{"compound": "YPd2", "space_group": "Fd-3m", "method": "DFT-r2SCAN", "remark": "doubtful: two programs disagree under PBEsol", "energy of formation [eV per atom]": -0.83}